Compound & Space group & System & Method & Remark & Defect formation energy [eV] \\
\hline
GaAl2PAs2 & P3m1 & neutral As-on-Ga antisite, 24-atom cell, from the pure elements & PBE & - & 1.92 \\
MgZnSn$_2$O$_6$ & R3, #146 & $\mathrm{Zn_{i}}^{×}$, 40-atom cell, from the pure elements & PBEsol & - & 2.99 \\
zircon-type lutetium phosphate & I4₁/amd, tetragonal & neutral phosphorus antisite on the lutetium site, vs. pure elements, 36 atoms/cell & PBE & doubtful: it includes the strain energy of another functional's geometry & 9.22 \\
In$_2$GaSb$_3$ & P3m1, #156 & $\mathrm{In_{Sb}}^{×}$ (next to 4 In), 24-atom cell, from the pure elements & r2SCAN+SOC & doubtful: it includes the strain energy of another functional's geometry & 1.37 \\
RhPd$_2$ & P-3m1, #164 & $\mathrm{Vac_{Pd}}^{×}$, 27-atom cell, Pd-rich & r2SCAN & - & 1.26 \\
Cu2AlSn & P-6m2 & neutral Al vacancy, 32-atom cell, from the pure elements & PBEsol & doubtful & 2.01 \\
HfZr3O8 & Amm2 & neutral Zr vacancy (site 1 of 2), 24-atom cell, from the pure elements & WC & doubtful: it includes the strain energy of another functional's geometry & 16.50 \\
ordered W$_{0.25}$Mo$_{0.75}$S$_2$ & Pmm2, #25 & $\mathrm{Vac_{S}}^{×}$ (site 2 of 4), 24-atom cell, from the pure elements & optB88-vdW & doubtful: it includes the strain energy of another functional's geometry & 3.13 \\
RuSbAs & Pmn2$_1$, #31 & $\mathrm{Vac_{Sb}}^{×}$, under -1% of biaxial strain in the (010) plane (on the ordered crystal's own axes), 24-atom cell, from the pure elements & PBE & - & 2.44 \\
Mg$_2$SiGeO$_6$ & Cm, #8 & $\mathrm{Vac_{O}}^{×}$ (site 6 of 6), 30-atom cell, from the pure elements & PBE & doubtful: it includes the strain energy of another functional's geometry & 5.47 \\
IrPtGeSi & Pmc21 & neutral N interstitial, 32-atom cell, from the pure elements & PBE & doubtful: it includes the strain energy of another functional's geometry & 2.98 \\
CsGaS$_2$-mC16 & - & $\mathrm{Vac_{Cs}}^{×}$, 32-atom cell, from the pure elements & MACE-MPA-0 (machine-learned potential) & - & 2.59 \\
Cu$_2$InAlO$_4$ & R-3m, #166 & $\mathrm{Li_{i}}^{×}$, 32-atom cell, from the pure elements & MACE-MPA-0 (machine-learned potential) & - & -0.51 \\
Cs$_2$CoNiCl$_6$ & P-3m1, #164 & $\mathrm{Cs_{i}}^{×}$, 30-atom cell, from the pure elements & r2SCAN & doubtful: it includes the strain energy of another functional's geometry & 0.00 \\
ilmenite-type LiNbO$_3$ & R-3, #148 & $\mathrm{Vac_{O}}^{×}$, 40-atom cell, from the pure elements & MACE-MPA-0 (machine-learned potential) & - & 4.66 \\
alpha-GaGeTe & - & $\mathrm{Cu_{i}}^{×}$, 24-atom cell, from the pure elements & PBE+D3(BJ) & - & 1.45 \\
LuScTa$_2$O$_8$ & C2, #5 & $\mathrm{Vac_{Ta}}^{×}$ (site 1 of 2), 24-atom cell, from the pure elements & SevenNet-l3i5 (machine-learned potential) & - & 16.22 \\
Ga$_2$AlAs$_3$ & Pm, #6 & $\mathrm{Vac_{As}}^{×}$ (site 5 of 6), 24-atom cell, from the pure elements & PET-OMAD-S+D3(BJ) (machine-learned potential) & - & 2.94 \\
VWGe$_2$Si$_2$ & Amm2, #38 & $\mathrm{Ge_{V}}^{×}$, 36-atom cell, from the pure elements & r2SCAN & - & 4.55 \\
SnGeSi$_{10}$ & Cm, #8 & $\mathrm{Vac_{Si}}^{×}$ (site 1 of 10), 36-atom cell, from the pure elements & vdW-DF-cx & doubtful: it includes the strain energy of another functional's geometry & 2.02 \\
ferroelectric LiTaO3 & R3c & neutral Li interstitial, 40-atom cell, from the pure elements & MACE-MPA-0 (machine-learned potential) & - & -0.49 \\
ordered Ga$_{0.5}$Al$_{0.5}$As & P3m1, #156 & $\mathrm{Vac_{Al}}^{×}$ (site 2 of 3), 48-atom cell, from the pure elements & PET-OMat-S (machine-learned potential) & - & 3.45 \\
In$_2$Ga$_3$AlP$_6$ & P1, #1 & $\mathrm{Vac_{In}}^{×}$ (site 2 of 2), 24-atom cell, from the pure elements & MACE-MPA-0 (machine-learned potential) & - & 2.76 \\
BaPbTi$_2$O$_6$ & Imm2, #44 & $\mathrm{Vac_{O}}^{×}$ (site 3 of 3), 30-atom cell, from the pure elements & r2SCAN+rVV10 & - & 5.75 \\